formula & space group & case & functional & remark & result \\
\hline
gaseous AsCl2(NCO)⁻ & - & doublet, anion of: dichloro(isocyanato)arsine & ωB97X-D3(BJ) & - & net atomic charge of arsenic in the Hirshfeld scheme 0.22 e; least positive Hirshfeld partial charge among the chlorine atoms -0.45 e; highest net charge on an individual chlorine atom from Hirshfeld population analysis -0.43 e; Hirshfeld charge on the isocyanato ligand -0.34 e; Hirshfeld spin on As 0.78; lowest Hirshfeld spin population among the chlorine atoms 0.05 \\
non-crystalline In-Ga oxide of metal composition In:Ga = 1:2 & - & O atom (bonded to 1 In and 2 Ga; 3.94 Å from the defect) at interstitial H (charge +1; as a hydroxyl; nearest metals Ga at 2.3 Å, In at 2.5 Å, Ga at 2.7 Å, Ga at 2.8 Å and In at 3.1 Å) & r²SCAN & such values missed their lab check; a learned potential made the glass & ¹⁷O NMR quadrupolar coupling parameter C_Q 6.50 MHz; asymmetry η$_{Q}$ of the quadrupole coupling tensor 0.36 \\
clean (110) surface of tungsten in comparison with amorphous SiO$_{2}$ bearing 4.1 OH per square nanometer & - & initial uptake of isopropoxodimethylaluminium after the inhibitor acetylacetone (enol) (100 Pa; a full layer wherever it stays), precursor partial pressure 10 Pa & transition-state theory on r²SCAN+rVV10 (no better than guessing on published processes) & this method missed its lab check on sticking probabilities; first steps on ideal surfaces, not a film's selectivity; one patch of a glass that a learned potential made; the limits are for a further step that takes 1 s or no time; the reference surface relaxed to a lower form; the slab has a lower form; this approach missed its lab check on selectivity; uptake on SiO2 may be too high; uptake on W(110) is rough & log10 uptake-rate ratio, W(110) over SiO$_{2}$, at 150 °C (lower bound) -11.6; log10 uptake-rate ratio, W(110) over SiO$_{2}$, at 250 °C (lower bound) -13.2; log10 uptake-rate ratio, W(110) over SiO$_{2}$, at 350 °C (lower bound) -14.2; upper limit of log10 of the uptake rate on W(110) over that on SiO$_{2}$ at 150 °C -10.2; upper limit of log10 of the uptake rate on W(110) over that on SiO$_{2}$ at 250 °C -9.6; upper limit of log10 of the uptake rate on W(110) over that on SiO$_{2}$ at 350 °C -9.1 \\
gas-phase dissociation Mo(NtBu)Cl2⁺ → Mo(NtBu)Cl⁺ + Cl & - & - & ωB97M-V//ωB97X-D3(BJ) & not checked against measurements & E$_{diss}$ at 0 K 3.59 eV \\
perovskite SrTiO3 with 1 La for Sr and 1 Al for Ti in 4 formula units & - & lowest arrangement found, (110) film at 0% biaxial strain, space group P1, pseudocubic axes a ≤ b, single domain at 0 K and fixed strain & GGA-PBEsol & the same calculation in r2SCAN+rVV10 missed its lab check; for one orientation of the dopants; the cell is polar, so this may be a frozen ferroelectric's response; omits the quantum motion that keeps real SrTiO3 non-polar & lowest principal static dielectric constant 59.0; middle principal value of the diagonalised static permittivity tensor 105; largest principal component of the total (electronic + ionic) static dielectric tensor 161 \\
Si$_{3}$N$_{4}$ in non-crystalline form & - & one Ar atom, at the minimum-energy site of one simulation cell, centre 2.69 Å from the closest atom of the guest-free glass, closest contact Ar···N = 2.77 Å & rev-vdW-DF2 on r²SCAN+rVV10 geometries & not checked against measurements; a learned potential made the glass & energy of solution from the gas phase (negative if energetically favourable) 0.99 eV \\
Si & - & substitutional Zn atom (Zn$_{Si}$), charge -1, spin 1/2, about Cs symmetry, nucleus: Si with 4 Si at 2.35 to 2.36 Å, 5.98 Å from the atom with the most spin & DD-PBE0 on HSE06 geometries & - & Voronoi spin population of the atom 0.022 electrons \\
Ru & - & Ru-vacancy-assisted migration of Ru-site Ga, path: the lowest for long-range travel & r²SCAN & a rival form or path lies close; the same calculation in PBEsol missed its lab check & volume of migration, defined as +∂E$_{m}$/∂p 2.1 Å3; rate of change of the diffusion barrier with equibiaxial tensile strain in the (001) plane -73 meV/%; lowest (signed) strain coefficient of the migration energy among orientations, under uniaxial tension along [100] -62 meV/%; maximum strain derivative of the migration barrier over orientations, uniaxial stress along [100] (tensile strain positive) 43 meV/% \\
CH3C(CH)CH2 adsorbed on W(110) & - & - & r²SCAN+rVV10//rev-vdW-DF2 & the same calculation in rev-vdW-DF2 missed its lab check & formation energy referenced to gas-phase CH$_{4}$ and H$_{2}$ 1.78 eV \\
alpha-quartz SiO$_{2}$ & P3$_{2}$21, no. 154 & Nb atom occupying a Si lattice site (Nb$_{Si}$), charge -1, spin 1, about C2 symmetry, nucleus: O with 2 Si at 1.60 to 1.63 Å, 3.52 Å from the atom with the most spin, mean of 2 alike & DD-PBE0 on HSE06 geometries & - & isotropic ¹⁷O hyperfine constant A$_{iso}$ -2.02 MHz; ¹⁷O axial hyperfine parameter b with A∥ = a + 2b -0.33 MHz; eQV_zz/h at the ¹⁷O nucleus -5.41 MHz; Voronoi spin population of the atom 0.009 electrons \\
gaseous C2H3Cl & - & name: chloroethylene & ωB97M-V without VV10//ωB97X-D3(BJ) & - & net dipole moment 1.43 D; average static electronic dipole polarizability 6.16 Å3 \\
gaseous HfCl2Br⁺ & - & cation of: bromodichlorohafnium & ωB97M-V//ωB97X-D3(BJ) & - & multiplicity of the electronic ground state 1 \\